Simulation summary

Compound, Symmetry, Functional, Remark, Mean electron effective mass [m_e]
Li2PbGeSe2S2, Fmm2, MS0, -, 0.34
I8BrCl3, P1, rVV10, doubtful, 1.06
ordered Sn0.5Ge0.5S0.25Se0.75, R3m, r2SCAN meta-GGA, doubtful: the gap is so narrow that the bands may be inverted, 0.28
MgAl2HfO6, R3, r2SCAN meta-GGA, -, 0.84